Within r2SCAN+D3(BJ), an atomically thin sheet of Ga2SSe (R3m) (3-layer stack) (remark: doubtful) is found to have an electron affinity χ of 3.6 eV.
The (100) surface plane of O3PbSn (C2/m) (6.3 Å thin film) was studied in r2SCAN meta-GGA, where its electron affinity χ equals 3.9 eV.